First-principles data

According to DFT-r2SCAN, Sc3RhSi3 in C2/m has a heat of formation of -0.99 eV per atom.

At the r2SCAN+rVV10 level, rhombohedral Ce3 Rb4 S8 Th1 in R-3m shows a heat of formation of -2.08 eV per atom.

At the DFT-r2SCAN level, Ca4Pd2Al3 in C2/m shows a heat of formation of -0.53 eV per atom.

According to DFT-r2SCAN, tetragonal Al2 Cu2 La1 in I4/mmm has a heat of formation of -0.37 eV per atom.